an O vacancy near the interface of amorphous SiO2 on amorphous InGaZnO4, 2.2 Å into the amorphous InGaZnO4 from interface 2, at a site bonded to 1 Ga + 2 Zn
functional: HISS
remark: one site in one model; one charge is only metastable; the glass itself may hold the carrier; the defect moves or rebonds away from this site; not converged with the cell's size; an unsure charge correction; a lower structure may be missing; the same calculation in HSE06 missed its lab check
ε(+2/+1) − E_VBM, a-InGaZnO₄: 3.99 eV

Sn_Ga with added H near the a-Al₂O₃/a-InGaZnO₄ interface, d_int = 0.6 Å (in a-InGaZnO₄, from interface #1)
functional: HSE06
remark: one site in one model; one charge is only metastable; includes a wider rearrangement of the stack; this method missed its lab check
ε(+2/+1) − E_VBM, a-InGaZnO₄: 3.83 eV